Calculated properties

[r²SCAN on HSE06 geometries] corundum (aluminum(III) oxide), interstitial hydrogen atom neighboring aluminum-site silicon (H_i–Si_Al), charge -1, spin 1/2, about C3 symmetry, nucleus: O with 1 Si at 1.80 Å and 3 Al at 1.87 to 1.96 Å, 1.8 Å from the atom with the most spin, mean of 3 alike (remark: in a test radical the isotropic part was over 25% off the all-electron value): isotropic ¹⁷O hyperfine coupling a = -101 MHz, axial ¹⁷O hyperfine coupling b (A∥ = a + 2b) = -10.6 MHz
[r²SCAN on HSE06 geometries] monoclinic HfO2 (P21/c), Ti on Hf's site, charge -1, spin 1/2, about C1 symmetry, nucleus: O with 2 Hf at 2.00 to 2.09 Å and 1 Ti at 2.05 Å, 2.05 Å from the atom with the most spin (remark: in a test radical the isotropic part was over 25% off the all-electron value): isotropic ¹⁷O hyperfine coupling a = 2.29 MHz, axial ¹⁷O hyperfine coupling b (A∥ = a + 2b) = -1.94 MHz
[r²SCAN on HSE06 geometries] alpha-quartz silicon(IV) oxide, silicon-site chromium (Cr_Si), charge -1, spin 3/2, about C2 symmetry, nucleus: O with 1 Si at 1.58 Å and 1 Cr at 1.83 Å, 1.83 Å from the atom with the most spin, mean of 2 alike (remark: in a test radical the isotropic part was over 25% off the all-electron value): isotropic ¹⁷O hyperfine coupling a = -1.27 MHz, axial ¹⁷O hyperfine coupling b (A∥ = a + 2b) = 1.85 MHz